Calculated properties

Task: estimate the HSE06 result for the (100) surface of MnPdNiGa (I-4m2) (5.7 Å film).
Answer: calculated band gap 0.0 eV

Q: What does HSE06 give for BaMnRhP2 (I-4m2)?
A: The calculated band gap is 0.0 eV.

Task: estimate the r2SCAN result for the (100) face of Ga5PSb4 (Imm2, No. 44) (4.2 Å film).
Answer: calculated band gap 1.4 eV

Q: What does HSE06 give for the (110) face of Sn2OFBr (Cmme, No. 67) (5.1 Å film)?
A: The calculated band gap is 3.4 eV.

Task: estimate the rSCAN result for FrLi2AgS2 (C2/m, No. 12).
Answer: calculated band gap 2.7 eV

Task: estimate the r2SCAN result for CaMgS2 (Pmmn, No. 59).
Answer: calculated band gap 2.4 eV

Task: estimate the DD-RSH-CAM result for Al2TeSSe (Cc, No. 9).
Answer: calculated band gap 3.8 eV

Q: What does MS-PBEl give for Si5C3 (P3m1)?
A: The calculated band gap is 0.0 eV.